LDA predicts that wurtzite AlN containing 8.33 at.% antimony relative to total cations (zero external stress, random alloy modelled by one Al44Sb4N48 SQS) (remark: the same calculation in r2SCAN+rVV10 missed its lab check) has an εxx^∞ (x ⊥ c) of 5.38 and an ε∞ parallel to c of 5.59.
ωB97X-D3(BJ) gives the gas-phase protolysis WF6 + (CH3)3CNH2 → W((CH3)3CNH)F5 + HF a newly formed W–N bond distance in product 1 of 1.92 Å, a BO_Mayer(W–N) of the new bond in product 1 of 1.39, a first product's Hirshfeld charge on tungsten of 0.90 e, a H–F internuclear separation for the new bond in the second-listed product of 0.93 Å and a MBO of the newly formed H–F bond in product 2 of 0.97.
CCSD(T)//ωB97X-D3(BJ) gives loss of neutral CF3 on electron ionization of gas-phase Ga(CF3) to leave Ga⁺ and 2 free electrons (remark: not checked against measurements) a thermodynamic energy threshold E_thr at 0 K of 8.78 eV.
a collision-limit estimate on PBE0-D3(BJ) gives the gas-phase reaction ScCl3(py) → ScCl3 + pyridine (py: pyridine) (remark: not checked against measurements) a log₁₀ of the upper-bound high-pressure-limit rate coefficient in s⁻¹ at 200 °C of -0.9, a log₁₀ of the upper-bound high-pressure-limit rate coefficient in s⁻¹ at 300 °C of 2.3 and a log₁₀ of the upper-bound high-pressure-limit rate coefficient in s⁻¹ at 400 °C of 4.5.
PBEsol (partly with r2SCAN force constants) + T-matrix and Boltzmann transport gives Be on Zn's site in wurtzite ZnO [P63mc] (neutral, 1e20 defects/cm³) (remark: the same calculation in r2SCAN missed its lab check) an avg. phonon-defect relaxation rate 1/τ_def (f = 1.5 THz) of 2.1 ns⁻¹, an avg. phonon-defect relaxation rate 1/τ_def (f = 2 THz) of 5.2 ns⁻¹, an avg. phonon-defect relaxation rate 1/τ_def (f = 3 THz) of 30 ns⁻¹ and an avg. phonon-defect relaxation rate 1/τ_def (f = 4 THz) of 44 ns⁻¹.
ωB97M-V//ωB97X-D3(BJ) gives gaseous ZrF(NMe2) (name: (dimethylamido)fluorozirconium) (remark: not checked against measurements) a VDE of the anion of 0.79 eV.
RPBE on rescaled rev-vdW-DF2 geometries gives Cu_Ni in δ-Ni2Si(100) (Ni-terminated, 0.7 Å below the surface) (shortest axis b, longest axis c) (remark: the same calculation in rev-vdW-DF2 missed its lab check on pure metals; the clean slab may be magnetic) an E_sub (Cu from Cu(s), Ni to FM Ni(s)) of 0.40 eV.
harmonic transition-state theory on optB88-vdW//rev-vdW-DF2 gives cyclo[C(CHC)CHCHCHCHCH]_ads → cyclo[C(CHC)CHCCHCHCH]_ads + H_ads at the ruthenium (0001) surface (remark: the same calculation in rev-vdW-DF2 missed its lab check on barriers) a log10(kf/s⁻¹) at 200 °C of 4.8, a log10(kf/s⁻¹) at 300 °C of 6.2, a log10(kf/s⁻¹) at 400 °C of 7.3 and a log10 of the reverse reaction rate per site in s⁻¹ at unit coverages and 300 °C of 8.4.
ωB97M-V//ωB97X-D3(BJ) predicts that gas-phase elimination of the OAc⁻ anion from Ru(OAc)3⁻ to leave Ru(OAc)2 (remark: not checked against measurements) has a fragmentation energy at 0 K of 2.13 eV.
transition-state theory on optB88-vdW//r2SCAN+rVV10 (no better than guessing on published processes) gives the initial uptake of bis(ethylcyclopentadienyl)ruthenium after the inhibitor butanal (100 Pa; a full layer wherever it stays) on bare Ru(0001) versus β-Si3N4(0001) with 6.0 OH and 6.0 NH per nm² (precursor at 10 Pa) (remark: r2SCAN+rVV10 missed its lab check on sticking probabilities; first steps on ideal surfaces, not a film's selectivity; the slab has a lower form; this approach missed its lab check on selectivity; uptake on Ru(0001) is rough) a log10(rate on Ru(0001) / rate on hydroxylated Si3N4) at 150 °C of 8.1, a log10(rate on Ru(0001) / rate on hydroxylated Si3N4) at 250 °C of 5.2 and a log10(rate on Ru(0001) / rate on hydroxylated Si3N4) at 350 °C of 3.3.
RPBE on r2SCAN geometries gives Nb-site Cu in amorphous NbN (averaged over sites) (remark: not checked against measurements; a learned potential made the glass; some hops differ from the host atom's; only 2 sites gave a value; sites were chosen for an easy hop of the host's atom) a solute–vacancy binding energy for an adjacent Nb vacancy (positive = attraction) of 0.09 eV.
PBEsol predicts that a substitutional indium impurity at the silicon site (In_Si) in CoSi (cobalt monosilicide) [P213] (remark: not checked against measurements) has a ΔEf relative to the most stable In site (Co-rich limit set by E_f = 0 for a native defect) of 0.00 eV, a ΔEf relative to the most stable In site (Si-rich limit set by E_f = 0 for a native defect) of 0.00 eV and a relative formation energy of In (most stable site = 0) at chemical potentials midway between the two limits of 0.00 eV.
detailed balance with unit sticking on optB88-vdW//rev-vdW-DF2 predicts that CO2/β-Mo2N(001) (mixed Mo/N termination) (remark: the same calculation in rev-vdW-DF2 missed its lab check on binding energies) has a log10 of the rate constant for desorption in s⁻¹ at 200 °C of -3.9, a log10 of the rate constant for desorption in s⁻¹ at 300 °C of -0.3 and a log10 of the rate constant for desorption in s⁻¹ at 400 °C of 2.2.
r2SCAN gives Sb on N's site at the I1 stacking fault on (0001) in InN [P63mc] (charge 0) (remark: not checked against measurements) a segregation energy at the site closest to the fault plane (negative = bound) of -0.112 eV and a Δγ per 1% of sites (dilute random solution estimate) of -1.2 mJ/m².
PBEsol on r2SCAN geometries gives the γ-surface point at 50% of the 1/3[1-100] slip vector on (0001) in a disordered hcp Ru0.75Re0.25 alloy (before any segregation) (remark: not checked against measurements) a generalized stacking fault energy (GSFE) of 1009 mJ/m².
HSE06 ΔSCF on r2SCAN geometries gives a Ga atom (neighbours O at 1.83, 1.87, 1.99 and 2.12 Å; H at 1.65 Å; nearest metal Zn at 2.72 Å; 1.65 Å from the defect) at interstitial H (charge -1; as H on metal; nearest metals Ga at 1.7 Å, In at 2.1 Å, In at 2.4 Å, Zn at 2.8 Å and In at 3.0 Å) in amorphous mixed oxide of indium, gallium and zinc in the atomic proportions 1:2:1 (remark: not checked against measurements; a learned potential made the glass; usually not the lowest form at this charge; includes a lasting rearrangement of the glass; without the cell's charged background, about 0.2 eV higher per unit of positive charge) a Ga 2p core-level shift (CLS) from the mean Ga binding energy in the pristine film of -0.41 eV.
CCSD(T)//ωB97X-D3(BJ) predicts that loss of neutral O2CH on electron ionization of gas-phase Zn(O2CH) to leave Zn⁺ and 2 free electrons (remark: not checked against measurements) has a thermodynamic energy threshold E_thr at 0 K of 11.75 eV.
r2SCAN+rVV10 predicts that HCOOH adsorbed on amorphous SiO2 (OSiMe3: 2.1 nm⁻², OH: 2.1 nm⁻²) (coverage 0.69 per nm², reacted: C2H5O2 (with CH3 from the surface, on Si)) (remark: not checked against measurements; one small patch, and a learned potential made the glass; the surface is metastable, as it has a lower form; other products may be lower) has an energy of reactive adsorption from the gas phase, negative for exothermic adsorption of -1.32 eV.
RPBE on r2SCAN geometries predicts that silver diffusion via vacancies in TiC (titanium carbide) [Fm-3m] (replacing titanium, paired with a vacancy on the Ti sublattice, rich limits from elemental solids or vacancy formation energy falling to zero, secondary compounds ignored) (remark: the same calculation in r2SCAN missed its lab check; a lower path may be missing; diffusion in real samples may be far faster) has an activation energy for diffusion including vacancy formation in the titanium-rich limit of 7.24 eV and an activation energy for diffusion including vacancy formation in the carbon-rich limit of 6.74 eV.
scalar-relativistic CCSD(T) gives a two-atom system of uncharged Al and Ti in free space (lowest-energy electronic solution found, head-on encounter, energy as ECM) (remark: not checked against measurements; less sure, as one determinant describes the pair poorly) a minimum interatomic separation R_min in a collision at 30 eV of 1.197 Å.
r2SCAN gives a single Bi impurity in OSG (SiCOH) with a CH3/Si ratio of 1 (+1 charge state, Fermi level at the middle of the gap, averaged over supercells using the most stable site in each) (remark: not checked against measurements; the glass is a bond-switching model) a solution energy referenced to bulk Bi of 3.11 eV and a solution energy referenced to the isolated Bi atom of 0.83 eV.
r2SCAN on r2SCAN+rVV10 geometries gives a surface Al atom (bonded to 4 O, and to Cl of the adsorbate; 1.0 Å below the adsorbate-free surface's top heavy atom) beside reacted AlMe2Cl (split into C2H6Al (on Al and O) and Cl (on Al)) on bare a-Al2O3 (surface coverage 0.90 nm⁻²) (remark: one small patch, and a learned potential made the glass; other products may be lower) a ground-state Bader charge of Al of 2.48 e and a Q_Bader of Al (final state, incl. core-hole charge) of 2.86 e.
r2SCAN predicts that an O vacancy decorated with 2 H atoms close to the a-Al2O3/bixbyite-In2O3(001) interface (2.4 Å deep in bixbyite-phase In2O3, relative to interface 1) (remark: one site in one model; the passivant doesn't stay bonded at the defect; its depth differs with its charge; this method missed its lab check) has a length of the O-H bond, charge +4 of 0.970 Å, a harmonic O–H stretching wavenumber in charge state +4 of 3643 1/cm, an anharmonic ν̃(O–H) stretch, charge state +4 of 3452 1/cm, a harmonic O-D stretch wavenumber at charge state +4 of 2652 1/cm and an anharmonic fundamental O–²H stretch wavenumber, charge state +4 of 2550 1/cm.
RPBE on rescaled rev-vdW-DF2 geometries gives Co/Si-terminated CoSi2(110) with one outermost Co atom replaced by I (I moves off-site on relaxation) (remark: the same calculation in rev-vdW-DF2 missed its lab check on pure metals) a formation energy of substitutional I on the Co site, with μ_I from gas-phase HI − ½ H2 and μ_Co from ferromagnetic bulk Co of 0.43 eV and a ΔE_seg (this site minus the equivalent site at 3.8 Å depth) of -4.87 eV.
PBEsol ΔSCF on r2SCAN+rVV10 geometries gives a C atom (bonded to 2 H and 2 C; one of 2 alike) of intact adsorbed tricarbonyl(1,3-cyclohexadiene)ruthenium on bare TiN(100) (coverage 0.86 per nm²) (remark: its lab check passed, but had no case like this; the hole is probably overscreened in this small cell; a charge-transfer final state, so the main line may lie higher) a C 1s core-level binding energy relative to EF (calibrated against one experimental peak) of 285.61 eV.
PBEsol predicts that Al_1 on Mo(100) has a minimum adatom–Mo distance at the TS of the lowest-barrier hop of 2.50 Å, an adatom height at the transition state of the easiest hop, relative to the clean surface's outermost atom of 1.14 Å, a q_Bader at the saddle point of the easiest hop of 0.68 e and a magnitude of the adatom's Hirshfeld spin moment at the transition state of the lowest-barrier hop of 0.00 μ_B.
ωB97M-V//PBE0-D3(BJ) predicts that the gas-phase reaction [Sr(NEtMe)2]2 → 2 Sr(NEtMe)2 (remark: not checked against measurements) has a dissociation enthalpy at 298 K of 249.6 kJ/mol, a ΔGr at 298 K and 1 bar of 190 kJ/mol, a ΔGr at 500 K and 1 bar of 150 kJ/mol and a ΔGr at 700 K and 1 bar of 110 kJ/mol.
r2SCAN predicts that Si at the coincidence interface of Ir(111) with β-Si3N4(0001) (substituting on the most compressed Ir site, one solute atom per 1.60 nm², matched at 25:3 surface cells, rotated by 30°, Si3N4 strained by 3.2% and 3.2%) (remark: not checked against measurements; an idealized interface, with no sites tried inside the Si3N4) has a segregation energy relative to a substitutional site in bulk Ir (negative = favorable segregation) of -0.55 eV.
r2SCAN+rVV10 gives Ge-doped monoclinic ZrO2 (space group P21/c), 6.25% of cation sites, with the dopants filling adjacent cation planes one after another normal to the b axis of the polar phase (Zr30Ge2O64 supercell, zero stress) (remark: not checked against measurements) a calculated bandgap energy (counting any defect levels) of 4.14 eV.
B3LYP-D4/C-PCM with 12 explicit outer waters predicts that the aqueous [Bi(NH3)(H2O)7]³⁺ ion (trigonal dodecahedral, S = 0) has an average bond distance between bismuth and ammine nitrogen of 2.436 Å, a ⟨r(Bi–OH2)⟩ of 2.579 Å, a number of hydrogen bonds accepted from the solute by outer-shell water molecules of 14 and a count of accepted hydrogen bonds from outer-sphere water of 4.
HSE06 on r2SCAN geometries predicts that an In atom (neighbours O at 2.11, 2.12, 2.14, 2.17 and 2.18 Å; nearest metal Zn at 3.02 Å; 3.35 Å from the defect) at interstitial H (charge 0; as H on metal; nearest metals Zn at 1.7 Å, Zn at 2.3 Å, Zn at 2.9 Å, Ga at 3.1 Å and In at 3.4 Å) in amorphous InGaZnO4 of low density (5.24 g/cm³) (remark: a learned potential made the glass; this method's Ga and In couplings were 30 to 70% too small in two measured radicals; the isotropic part lacks core polarization; this form is never the stable one in HSE06) has an A_iso(¹¹⁵In) of -23.7 MHz, a smallest-magnitude eigenvalue of the In-115 hyperfine matrix of -23.1 MHz, a ¹¹⁵In A-tensor principal value (middle by absolute value) of -23.5 MHz and a ¹¹⁵In hyperfine coupling tensor principal component (largest in magnitude) of -24.5 MHz.
CCSD(T)//PBE0-D3(BJ) gives the gas-phase reaction InMe2Cl + HF → InMeFCl + CH4 (remark: not checked against measurements) an enthalpy of reaction at 298 K of -75.2 kJ/mol.